Computed values

An O atom (bonded to 1 Ga and 2 Zn; 3.73 Å from the defect) at an O vacancy (charge +2; the missing O was bonded to 2 In and 1 Zn; nearest metals In at 2.2 Å, In at 2.4 Å, Zn at 2.6 Å, Zn at 3.7 Å and Zn at 3.7 Å) in low-density a-InGaZnO4 (ρ = 5.53 g/cm³) was studied in r²SCAN (remark: not checked against measurements; a learned potential made the glass; without the cell's charged background, about 0.2 eV higher per unit of positive charge; with the core hole its sign may differ), where its initial-state ΔBE(O 1s) vs. the O mean in the defect-free film equals 0.21 eV and its initial-state chemical shift of the O 1s XPS binding energy from the same atom's defect-free value equals 0.24 eV.